DFT results

With ωB97M-V//ωB97X-D3(BJ), we obtain for the gas-phase ion-pair formation e⁻ + toluene → C7H7⁺ (SMILES Cc1[c]cccc1) + H⁻ + e⁻ (remark: not checked against measurements) a thermochemical threshold at 0 K of 11.88 eV.

Calculations on the gas-phase reaction Al(CH3CH(CH2)CH3)I2 → AlI2 + CH3CH(CH2)CH3 with r²SCAN+rVV10//PBE0-D3(BJ) (remark: not checked against measurements) yield a molar enthalpy of reaction at 298 K of 289.2 kJ mol⁻¹.